Calculated properties

Task: estimate the transition-state theory on HSE06-D3(BJ)//r²SCAN+rVV10 result for the etch step (*Ge)SiF3 + HF(g) → *GeH + SiF4(g) (HF breaking the last Si-Ge back bond) on H-covered Ge(111) with one adatom bound to each topmost Ge (periodic slab with a lateral area of 1.25 nm²) (remark: r2SCAN+rVV10 missed its lab check on barriers).
Answer: log10(r/s⁻¹) for barrier crossing per vacant site from the gas at 1 Torr and 25 °C -19.6, log10(r/s⁻¹) for barrier crossing per vacant site from the gas at 1 Torr and 250 °C -10.1, log10(r/s⁻¹) for barrier crossing per vacant site from the gas at 1 Torr and 600 °C -5.0, log base 10 of the per-second reaction rate constant of the adsorbed species at 25 °C -13.3 and log base 10 of the per-second reaction rate constant of the adsorbed species at 250 °C -2.7

Task: estimate the r²SCAN-D4//ωB97X-D3(BJ) result for the gas-phase dissociative ionization e⁻ + TiCl4(thf) → TiCl4 + THF⁺ + 2 e⁻ (thf: tetrahydrofuran) (remark: not checked against measurements).
Answer: reaction threshold energy from thermochemistry at 0 K 9.49 eV

Task: estimate the LC-ωPBE-D3(BJ)/SMD//B3LYP-D4 result for hydrolytic cleavage of the Ge–O bond in a Ge(OH)<sub>3</sub>-OSiH<sub>3</sub> cluster representing the oxide of SiGe in water (1 M etchant, no further explicit water, associative pathway, an alternative to the lowest one found) (remark: this method missed its lab check).
Answer: largest free energy barrier at 25 °C measured from the reactants or any preceding minimum 109.8 kJ mol⁻¹

Task: estimate the r²SCAN+rVV10 result for the reaction SiH2Cl* → SiH2* + Cl* (further dissociation; following SiH2Cl2 → SiH2Cl* + Cl*; the grafted Si is bonded to one Pt of the surface) on bare Pt(111) (1.07 nm² cell) (remark: not checked against measurements; its electronic state is in doubt).
Answer: reaction barrier 0.41 eV and reverse activation barrier E<sub>a</sub>(rev) 0.34 eV

Q: What does DD-r²SCAN give for a nearest-neighbor W<sub>Hf</sub>–V<sub>O</sub> pair in baddeleyite-type HfO<sub>2</sub> (4-fold Hf-coordinated O site, mean distance 2.20 Å, total magnetic moment 2 μB for q = 0 and 3 μB for q = -1, metastable configuration for q = -1) (remark: such values missed their lab check)?
A: The energy released on relaxing charge state 0 from the equilibrium geometry of charge state -1 to its own is 0.86 eV, the Huang–Rhys factor in charge state 0, starting from the geometry of charge state -1 is 26, the effective phonon energy ħΩ in charge state 0, along the 0/-1 configuration coordinate is 26 meV, the energy released on relaxing charge state -1 from the equilibrium geometry of charge state 0 to its own is 0.80 eV, the Huang–Rhys factor in charge state -1, starting from the geometry of charge state 0 is 23 and the effective phonon energy ħΩ in charge state -1, along the 0/-1 configuration coordinate is 26 meV.

Task: estimate the r²SCAN on HSE06 geometries result for a nearest-neighbor C<sub>O</sub>–C<sub>O</sub> pair in alpha-Al<sub>2</sub>O<sub>3</sub> (charge 0, spin 1, about C1 symmetry, nucleus: C with 1 C at 1.43 Å and 3 Al at 1.94 to 2.06 Å, part of the defect and with the most spin).
Answer: integrated spin magnetization in the atom's Voronoi volume 0.701 electrons

Task: estimate the HSE06 on r²SCAN geometries result for an O atom (bonded to 4 In; to 3 In without the defect; 2.96 Å from the defect) at an O vacancy (charge 0; the missing O was bonded to 2 In and 2 Zn; nearest metals In at 1.6 Å, In at 1.8 Å, Zn at 2.3 Å, Zn at 2.5 Å and Zn at 3.2 Å) in amorphous In-Ga-Zn oxide (In:Ga:Zn = 3:1:1) (remark: such values missed their lab check; a learned potential made the glass; includes a lasting rearrangement of the glass).
Answer: ¹⁷O NMR quadrupolar coupling parameter C_Q 4.05 MHz

Q: What does r²SCAN give for Ga on Sb's site next to Te on Sb's site in zinc-blende GaSb (F-43m) (in its lowest form at each charge) (remark: not checked against measurements)?
A: The relaxation volume at charge -1, Fermi level at the top of the valence band is -5.6 Å3, the Ω<sub>rel</sub> for q = -1 with E<sub>F</sub> at the conduction-band minimum is -28.2 Å3, the lower bound over defect orientations of the formation energy change per unit tensile biaxial strain in the (001) plane, charge -1, Fermi level at VBM is 20 meV/%, the max. slope of formation energy vs. (001) biaxial tensile strain across orientational variants of the defect, q = -1, E<sub>F</sub> = VBM is 25 meV/%, the rate of change of the formation energy with uniaxial-stress tensile strain along [110], q = -1, Fermi energy at the valence band edge, lowest value over orientations is 8 meV/% and the max ∂E<sub>form</sub>/∂ε for [110] uniaxial stress, tension positive, maximum taken over orientations, charge state q = -1, ε<sub>F</sub> = VBM is 12 meV/%.

Task: estimate the r²SCAN on HSE06 geometries result for a nearest-neighbor Sr<sub>Hf</sub>–Ti<sub>Hf</sub> pair in HfZrO<sub>4</sub> (Pc) (polar orthorhombic phase, Hf and Zr in alternate (001) planes, charge -1, spin 1/2, about C1 symmetry, nucleus: Zr with 7 O at 2.02 to 2.30 Å, 3.97 Å from the atom with the most spin) (remark: this charge is never the stable one; the isotropic part is numerically unsure by about 3 MHz; the isotropic part lacks core polarization; in a test radical the isotropic part was over 25% off the all-electron value).
Answer: a<sub>iso</sub>(⁹¹Zr) -17.0 MHz

Q: What does HSE06 on r²SCAN+rVV10 geometries give for the polar Pca2₁ phase of Hf<sub>0.5</sub>Zr<sub>0.5</sub>O<sub>2</sub> with 12.5 cat.% Gd and compensating vacancies on 3.12% of O sites ((111) thin film, in-plane biaxial strain +2%, one Hf<sub>14</sub>Zr<sub>14</sub>Gd<sub>4</sub>O<sub>62</sub> quasirandom supercell, homogeneous ferroelectric switching along the Pbcm path in which O²⁻ penetrates the cation planes) (remark: the polar phase is strongly distorted; 4f levels left out)?
A: The calculated band gap (at the transition state) is 4.8 eV.

Task: estimate the r²SCAN+rVV10//rev-vdW-DF2 result for the reaction HfCp2Cl2(g) + SiHCl3(g) + 7 H2(g) → HfSi(s) + 5 C2H4(g) + 5 HCl(g) (remark: this method missed its lab check, putting depositions too far uphill).
Answer: reaction energy (electronic) 5.86 eV, Gibbs free energy change at 200 °C for gaseous reactants and products each at 1 bar 4.90 eV, Gibbs free energy change at 300 °C for gaseous reactants and products each at 1 bar 4.57 eV and Gibbs free energy change at 400 °C for gaseous reactants and products each at 1 bar 4.27 eV

Task: estimate the rev-vdW-DF2 result for the elementary step SiH<sub>2</sub>I<sub>2</sub>* → SiHI<sub>2</sub>* + H* on the F-precovered (10.1 per nm²) Si-terminated RhSi(011) surface of MnP type, axes b < a < c (simulation cell of 1.58 nm² in the surface plane) (remark: the layer has a lower arrangement that the search missed; the barrier may be too high, as the path starts above the reactants' lowest state; the surface itself rearranges; counts from the reactant's rearranged layer; the top may be too high, as its layer is in a higher form than the reactant's; may include a further rebuilding of the surface).
Answer: r(Si···H) of the scissile bond in the transition structure 1.61 angstrom, magnitude of the imaginary vibrational wavenumber at the saddle point, slab kept rigid 32 cm-1, net adsorbate charge at the transition state from Bader analysis 0.42 e and ΔZPE‡ (forward) -0.07 eV